Calculated properties

According to DFT-r2SCAN, Ir₇Mg₄Si₆ (Im3̄m, No. 229) has a L* value of 70, a colour parameter a* of 2, a colour coordinate b* of 1 and a C* of 2.

According to DFT-r2SCAN, Ru₂ScTi (P4/mmm, No. 123) has a L* value of 80, a colour parameter a* of -1, a colour coordinate b* of 0.00 and a C* of 1.

At the DFT-r2SCAN level, Pd₂Pt₅Sc (I4/mmm, No. 139) shows a L* value of 86, a colour parameter a* of -1, a colour coordinate b* of 4 and a C* of 4.

At the DFT-r2SCAN level, CaGa₆Sc₂ (Immm, No. 71) shows a L* value of 79, a colour parameter a* of -1, a colour coordinate b* of -2 and a C* of 2.

At the DFT-r2SCAN level, Al₄CaZn₃ (P4/mmm, No. 123) shows a L* value of 82, a colour parameter a* of -5, a colour coordinate b* of -3 and a C* of 6.

At the DFT-r2SCAN level, RhSi₂Y (Cmcm, No. 63) shows a L* value of 74, a colour parameter a* of 0.00, a colour coordinate b* of 4 and a C* of 4.

At the DFT-r2SCAN level, Ga₆Mg₂₃ (Fm3̄m, No. 225) shows a L* value of 91, a colour parameter a* of 0.00, a colour coordinate b* of 0.00 and a C* of 1.

At the DFT-r2SCAN level, La₂RuSn₄ (Amm2, No. 38) shows a L* value of 76, a colour parameter a* of 0.00, a colour coordinate b* of 2 and a C* of 2.

According to DFT-r2SCAN, Ge₃La₂Ni₄Pt (P4̄m2, No. 115) has a L* value of 78, a colour parameter a* of 1, a colour coordinate b* of 12 and a C* of 12.

According to DFT-r2SCAN, InLa₂Pt₄Si₃ (P4̄m2, No. 115) has a L* value of 73, a colour parameter a* of 2, a colour coordinate b* of 0.00 and a C* of 2.

According to DFT-r2SCAN, Ba3Ag4In4 (Immm) has a L* value of 84, a colour parameter a* of -1, a colour coordinate b* of 17 and a C* of 17.

According to DFT-r2SCAN, AlAu₃Sr₄ (Pmm2, No. 25) has a L* value of 75, a colour parameter a* of 6, a colour coordinate b* of 12 and a C* of 13.

At the DFT-r2SCAN level, CuRhTa (Imm2, No. 44) shows a L* value of 76, a colour parameter a* of 2, a colour coordinate b* of -2 and a C* of 2.

At the r²SCAN+rVV10 level, Pt2S3 (R-3m) shows a L* value of 76, a colour parameter a* of -2, a colour coordinate b* of 0.00 and a C* of 2.

According to DFT-r2SCAN, CaCu₂Pd₄ (I4/mmm, No. 139) has a L* value of 77, a colour parameter a* of 0.00, a colour coordinate b* of 5 and a C* of 5.

At the DFT-r2SCAN level, Y3PdIn3Si2 (P-62m) shows a L* value of 75, a colour parameter a* of 6, a colour coordinate b* of -7 and a C* of 9.